LDA run on In5Al2As7 (I-4m2), neutral In-on-Al antisite, 28-atom cell, from the pure elements (remark: doubtful: it includes the strain energy of another functional's geometry) finished: defect formation energy = 0.40 eV
r2SCAN+rVV10 run on H2CuFe2As2O10 (P-1), neutral Cu interstitial, 34-atom cell, from the pure elements (remark: not the ground state; doubtful: it includes the strain energy of another functional's geometry) finished: defect formation energy = 0.64 eV